## Ag1 Al2 Ni1 in Fm3̄m
PBEsol+DMFT results
largest lasting moment of a d shell in the paramagnet: 0.024 μB
largest instantaneous moment of a d shell: 0.921 μB
mass enhancement of the quasiparticles: 1.076

## D022 WNi₃
PBEsol+DMFT results
largest lasting moment of a d shell in the paramagnet: 0.055 μB
largest instantaneous moment of a d shell: 1.051 μB
mass enhancement of the quasiparticles: 1.171

## ZrV2C2 in Immm, on the lattice of ZrTa2C2
PBEsol+DMFT results
largest lasting moment of a d shell in the paramagnet: 0.181 μB
largest instantaneous moment of a d shell: 1.793 μB
mass enhancement of the quasiparticles: 1.227

## TaWMoSi6 in Fmm2
PBEsol+DMFT results
largest lasting moment of a d shell in the paramagnet: 0.034 μB
largest instantaneous moment of a d shell: 1.692 μB
mass enhancement of the quasiparticles: 1.025

## Ti in Ibam
PBEsol+DMFT results
largest lasting moment of a d shell in the paramagnet: 0.155 μB
largest instantaneous moment of a d shell: 1.684 μB
mass enhancement of the quasiparticles: 1.207

## TaNb3B4 in Cm
PBEsol+DMFT results
largest lasting moment of a d shell in the paramagnet: 0.075 μB
largest instantaneous moment of a d shell: 1.681 μB
mass enhancement of the quasiparticles: 1.052

## Au1 La2 Rh2 in P2/m
PBEsol+DMFT results
largest lasting moment of a d shell in the paramagnet: 0.048 μB
largest instantaneous moment of a d shell: 1.190 μB
mass enhancement of the quasiparticles: 1.058

## Ag2 Br6 Ru1 in Fm3̄m
PBEsol+DMFT results
remark: not the ground state
largest lasting moment of a d shell in the paramagnet: 1.578 μB
largest instantaneous moment of a d shell: 2.043 μB